Within PET-OMat-S (machine-learned potential), MgZnC (space group P4/nmm) (1 + 1 superlattice) is found to have a V/N of 13 Å^3/atom. Within MACE-MPA-0+D3(BJ) (machine-learned potential), BaSr2TeSeS (space group P1) (1 + 1 superlattice) is found to have a V/N of 33 Å^3/atom. Ti2Ru3BiSb (space group R3m) (1 + 1 superlattice) was studied in DFT-r2SCAN, where its V/N equals 17 Å^3/atom. Within PET-OMAD-S (machine-learned potential), InSnCu2 (space group P-6m2) (1 + 1 superlattice) is found to have a V/N of 18 Å^3/atom. ordered NbTiMo0.5W0.5Co (space group Pma2) (2 + 2 superlattice) was studied in DFT-r2SCAN, where its V/N equals 15 Å^3/atom. Within DFT-r2SCAN, MgAl2Se2S2 (space group C2) (1 + 1 superlattice) is found to have a V/N of 24 Å^3/atom. Ir2SnGe (space group Pbcm) (2 + 2 superlattice) was studied in PET-MAD-S 1.6 (machine-learned potential), where its V/N equals 18 Å^3/atom. Ba2Mg2BiSbH2 (space group P21/m) (2 + 2 superlattice) was studied in DFT-r2SCAN, where its V/N equals 26 Å^3/atom. CrWB8 (space group Pmn21) (2 + 2 superlattice) was studied in DFT-PBEsol, where its V/N equals 8 Å^3/atom. Within DFT-PBEsol, ZrSnSe2S2 (space group P-4) (2 + 2 superlattice) is found to have a V/N of 29 Å^3/atom. Within DFT-HSE06, YNi2SiGe (space group Pma2) (2 + 2 superlattice) is found to have a V/N of 15 Å^3/atom. Sc3ZnN (space group Pm-3m) was studied in DFT-PBEsol, where its V/N equals 17 Å^3/atom.